Q: What does r²SCAN give for La12BiCuMg5Pt5O36 [P-1, no. 2]?
A: The E_f is -2.68 eV/atom.

Task: estimate the r2SCAN+U result for Ba6Cm2Mo3O18 [R-3].
Answer: E_f -2.89 eV/atom